First-principles data

| crystal | space group | case | theory | remark | result | experiment |
|---|---|---|---|---|---|---|
| Hf8B3NO4 | #166 | - | AM05 | doubtful: it includes the strain energy of another functional's geometry | ΔE_mix vs. R-3m Hf2BO and R-3m Hf2NO -34.09 meV/atom | - |
| body-centered tetragonal ZnO | - | - | PBE0@PBE | - | calculated largest Eg near the Fermi energy 3.242 eV; calculated E_LUMO − E_HOMO 3.242 eV | ZnO (phase not stated): band gap = 3.2 eV (probably optical gap) |
| CsCu2Br3 | #63 | neutral vacancy on the Cs sublattice, 24-atom cell | LDA | - | total spin magnetic moment of the cell 1 Bohr magnetons; largest local spin magnetic moment μ_spin 0.081 Bohr magnetons | - |
| HfSSe | #156 | sheet, 3 layers | LDA | - | calculated VBM–CBM gap 0.54 eV | - |
| HfZr4Se10 | R-3m | neutral Se vacancy (site 5 of 5), 45-atom cell, from the pure elements | PET-MAD-S 1.6 (machine-learned potential) | - | defect formation enthalpy ΔHf 0.17 eV | - |
| BaCa2NBi | #123 | - | PET-OMAD-S (machine-learned potential) | - | elastic Debye temperature θD 285.6 K | - |
| Hf2Si(100) surface | #140 | 9.7 Å film | LDA | - | calculated VBM–CBM gap 0.00 eV | - |
| Al6As5Sb | #156 | neutral vacancy on the Al sublattice (site 4 of 6), 36-atom cell, from the pure elements | PET-OMat-S (machine-learned potential) | - | defect formation enthalpy ΔHf 3.18 eV | - |
| NbMoN2 | P-6m2 | neutral Nb vacancy, 48-atom cell, from the pure elements | SevenNet-0 (machine-learned potential) | - | defect formation enthalpy ΔHf -0.31 eV | - |
| orthorhombic ZnSiN2 | #33 | - | PET-OMat-S (machine-learned potential) | - | mean atomic volume 10.6 Å³ per atom | - |
| Ta2Nb3CN4 | #156 | substitutional O on the C site, 1 in 4 | PBE | - | lattice parameter along the a axis 2.969 angstrom; lattice constant c 14.44 angstrom; average distance from the impurity site to the 6 nearest atoms 2.265 angstrom; ΔV_atom/V_atom -0.232 % | - |
| zinc-blende InSb(110) surface | #216 | 9.4 Å film | PBE | - | electron affinity 3.88 eV | electron affinity = 4.59 eV (single crystal, (110) face, photoelectric threshold minus gap) |
| Cd9ZnHg2S12 | #8 | - | Stillinger-Weber (force field) | - | polycrystalline shear modulus in the Voigt-Reuss-Hill approximation 37.42 GPa; E_Hill 93.80 GPa; highest Γ-point phonon frequency of the simulation cell 412.6 cm⁻¹; ΔE_mix vs. Cm Cd3ZnS4 and Cm Cd3HgS4 -0.877 meV/atom; Hill-averaged Poisson ratio 0.253; polycrystalline longitudinal sound velocity 4.634 km/s | - |
| Sc6Ga2AlInN10 | Amm2 | - | r²SCAN | - | mean In–neighbor distance (6 nearest neighbors) 2.264 angstrom | - |
| WMoO6 | #6 | sheet, 2 layers | optB88-vdW | doubtful | valence band maximum below the vacuum level 8.81 eV | - |
| S(001) surface | #65 | 10.3 Å film | r²SCAN | - | work function φ 6.19 eV | S (Fddd): work function = 5.4 eV |